Computed values

1. tetragonal CdAg (space group P4/mmm, no. 123): DFT-PBE density of states within about 0.4 eV of the Fermi level 0.261 states/eV per atom
2. rock-salt NbC, Cl at the C position (Cl_C), x_Cl = 25%: DFT (LDA) density of states within about 0.4 eV of the Fermi level 0.387 states/eV per atom
3. orthorhombic VNbO4 (space group Cmmm, no. 65): DFT-PBE density of states within about 0.4 eV of the Fermi level 0.530 states/eV per atom, spin polarisation near the Fermi level 82.89 %, largest spin moment on one atom 1.598 μB
4. Ti3Co3GeSi2 (space group P-62m): DFT-PBE density of states within about 0.4 eV of the Fermi level 0.757 states/eV per atom
5. rock-salt TiN (space group Fm-3m): AM05 (remark: doubtful: the k-mesh, or the interpolation on it, may be too coarse) density of states within about 0.4 eV of the Fermi level 0.394 states/eV per atom
6. Ga-I, Sn at a substitutional site (Sn_Ga), 1/32 substitution: PBE+D3 density of states within about 0.4 eV of the Fermi level 0.238 states/eV per atom
7. orthorhombic Ta3Al5 (space group Pmmm, no. 47): DFT-r2SCAN density of states within about 0.4 eV of the Fermi level 0.443 states/eV per atom
8. trigonal VMo3N4 (space group P-3m1, no. 164), at a (0001) biaxial strain of -1%: AM05+SOC density of states within about 0.4 eV of the Fermi level 0.409 states/eV per atom
9. hexagonal SrAlSi (space group P-6m2, no. 187), neutral Sr monovacancy (V_Sr), simulation box of 24 atoms: RPBE density of states within about 0.4 eV of the Fermi level 0.365 states/eV per atom
10. rhombohedral RuNi2AgAl4 (space group R-3m, no. 166), Si at the Al position (Si_Al) (next to 1 Ag, 6 Al, 4 Ni and 3 Ru), x_Si = 6.25%: DFT-PBE density of states within about 0.4 eV of the Fermi level 0.315 states/eV per atom
11. trigonal AgSb2AlTe5 (space group P3m1, no. 156), Ge at the Al position (Ge_Al), 1/4 substitution: r²SCAN+rVV10 density of states within about 0.4 eV of the Fermi level 0.218 states/eV per atom
12. A15 Mo3Al: DFT-PBE density of states within about 0.4 eV of the Fermi level 0.451 states/eV per atom
13. Zr2AlN MAX phase: WC density of states within about 0.4 eV of the Fermi level 0.381 states/eV per atom
14. CsAgF3 perovskite (space group I4/mcm): AM05 density of states within about 0.4 eV of the Fermi level 0.241 states/eV per atom
15. tetragonal MnCoPt3Ni3 (space group P4mm, no. 99): PW91 density of states within about 0.4 eV of the Fermi level 1.178 states/eV per atom, spin polarisation near the Fermi level -33.78 %, largest spin moment on one atom 3.373 μB
16. rock-salt ZrN (space group Fm-3m, no. 225), neutral Zr monovacancy (V_Zr), simulation box of 32 atoms: optB86b-vdW density of states within about 0.4 eV of the Fermi level 0.329 states/eV per atom
17. MnS (space group Fm-3m), Cr substituting for Mn, 6.25% Cr: DFT-PBE (remark: not the ground state) density of states within about 0.4 eV of the Fermi level 0.542 states/eV per atom, spin polarisation near the Fermi level -17.93 %, net spin moment of the cell 68.41 μB, largest spin moment on one atom 4.171 μB
18. orthorhombic Hf3AlN (space group Cmcm, no. 63), C at the N position (C_N), 1/6 substitution: DFT-PBEsol density of states within about 0.4 eV of the Fermi level 0.511 states/eV per atom
19. TaPbS2 (space group P63/mmc), neutral S vacancy, 32-atom cell: DFT-PBE (remark: doubtful) density of states within about 0.4 eV of the Fermi level 0.335 states/eV per atom
20. hexagonal NbWSe2Te2 (space group P-6m2, no. 187): DFT (LDA) (remark: doubtful) density of states within about 0.4 eV of the Fermi level 0.491 states/eV per atom
21. Fe6Ga2C (space group P4/mmm), Zn substituting for Ga, 25% Zn: AM05 density of states within about 0.4 eV of the Fermi level 0.853 states/eV per atom, spin polarisation near the Fermi level -44.60 %, net spin moment of the cell 21 μB, largest spin moment on one atom 1.984 μB
22. orthorhombic WTe2 (space group Pmn2_1, no. 31): LDA+SOC density of states within about 0.4 eV of the Fermi level 0.309 states/eV per atom
23. tetragonal Y2PCl3 (space group P4/mmm, no. 123): DFT (LDA) (remark: doubtful) density of states within about 0.4 eV of the Fermi level 0.234 states/eV per atom
24. delta′-NbN (space group P63/mmc): DFT-r2SCAN density of states within about 0.4 eV of the Fermi level 0.184 states/eV per atom